Crystal, Symmetry, Case, Theory, D(E) averaged from about 0.2 eV below to about 0.2 eV above E_F [states/eV per atom]
Ag₂Cu₃, "P4/mmm, No. 123", "(1 0 0) surface plane, 9.7 Å film", PBEsol, 0.323